DFT results

formula; symmetry; system; theory; remark; result
single hydrogen atom at an oxygen vacancy site in amorphous In-Ga-Zn oxide, cation ratio In:Ga:Zn = 3:1:1; -; -; HISS; "a learned potential made the glass; not checked against measurements; in r2SCAN it would probably ionise first at some sites"; "inter-site standard deviation of the lowest single-step barrier, metal-bound H to hydroxyl, charge +1 0.42 eV; standard deviation among sites of the lowest barrier to a single H jump between cations, q = +1 0.72 eV"
hydrogen interstitial near the heterointerface of an amorphous SiO2 film on amorphous InGaZnO4; -; z = 0.9 Å into a-InGaZnO4 (z = 0 at interface 1), nearest bonded atoms 1 O at q = +1 and 2 Ga at q = -1; HSE06; "one site in one model; one charge is only metastable; this method missed its lab check"; "(+1/0) charge transition level above the VBM of amorphous InGaZnO4 5.87 eV; thermodynamic transition level (+1/0), energy below the conduction band minimum of amorphous InGaZnO4 -3.25 eV; (+1/0) charge transition level above the VBM of amorphous SiO2 6.25 eV; thermodynamic transition level (+1/0), energy below the conduction band minimum of amorphous SiO2 1.22 eV; (+1/-1) charge transition level above the VBM of amorphous InGaZnO4 3.77 eV; thermodynamic transition level (+1/-1), energy below the conduction band minimum of amorphous InGaZnO4 -1.15 eV"
dried amorphous SiO2 substrate with exposed, strained silicon sites and 1.4 × 10¹⁴ free OH groups per cm²; -; "C atom (in C5H5; bonded to H and 2 C, and to Si of the surface) of reacted MgCp2 (split into C5H5Mg (on O) and C5H5 (on Si)), 0.69 nm⁻² coverage"; r2SCAN on r2SCAN+rVV10 geometries; "one small patch, and a learned potential made the glass; the surface is metastable, as it has a lower form; other products may be lower"; "ground-state Bader charge of C -0.70 e; Bader atomic charge q(C) in the core-hole final state, hole charge counted -1.45 e; ΔN_Bader of the adsorbate (core-hole state minus ground state, overestimates charge transfer) 0.19"
the aqueous cleavage of the Si-O bond of SiH(OH)2-OSiH3 (a cluster model of hydrogen silsesquioxane) by acid hydrolysis with H3O⁺; -; 3 further explicit waters, etchant at 1 mol/L, associative path; ωB97M-V/SMD//B3LYP-D4; "this method missed its lab check; probably too high, as the hydronium must stay beside the bond"; "effective activation Gibbs energy at 25 °C (maximum rise above the lowest preceding minimum, reactants included) 84.0 kJ/mol; log10 k (Eyring, per bond, k in s⁻¹, 25 °C, 1 M etchant) -1.9; log10 k_Eyring (second order, per bond, k in L mol⁻¹ s⁻¹, dilute limit, 25 °C) -1.9"
gas-phase reaction Al(CH3)3 + SiH(NH2)3 → AlH(CH3)2 + Si(CH3)(NH2)3; -; "second reactant: a molecular model of a hydride on nitride; surface modeled: silicon nitride"; transition-state theory with Eckart tunneling on ωB97M-V//ωB97X-D3(BJ); "not checked against measurements; the pair has a much lower bound form, so the molecule may stay on the site instead; another of the model's groups binds in the highest saddle, which may lie too low"; "log10 of the ratio of reaction rate to collision rate at 100 °C in the high-pressure limit -12.8; log10 of the ratio of reaction rate to collision rate at 200 °C in the high-pressure limit -11.6; log10 of the ratio of reaction rate to collision rate at 300 °C in the high-pressure limit -10.7; log10 of the ratio of reaction rate to collision rate at 400 °C in the high-pressure limit -10.1"
zinc-blende AlP; F-43m; B on Al's site, neutral; HSE06 (partly with r2SCAN force constants) + T-matrix and Boltzmann transport; the same calculation in r2SCAN missed its lab check; "n_defect for a 10% reduction in κL at room temperature 1.5e+19 per cm³; n_defect for a 50% reduction in κL at room temperature 2.6e+20 per cm³"
pristine Si(001)(2×1); -; band of the Ge-H stretch of GeH bonded to three Si (one mode per cell) at the reacting site after the step AsH3(g) → AsH2* + H* (at neighbouring atoms of two dimers in one row (bare Si and bare Ge)), in-plane cell area of 2.4 nm²; r2SCAN+rVV10; the product may have lower forms; "mean length of the bonds involved in the stretch 1.533 Å; axial component of the bond's Cartesian interatomic force constant 15.5 eV/Å²"
AlH3(N(CH3)3)* → AlH3* + N(CH3)3* on the Cu(111) surface; -; -; optB88-vdW//rev-vdW-DF2; "the same calculation in rev-vdW-DF2 missed its lab check; it probably has a faster way to split"; "reaction barrier measured from the adsorbed reactant 0.73 eV; energy of the activated complex relative to the reactant in the gas phase -0.79 eV"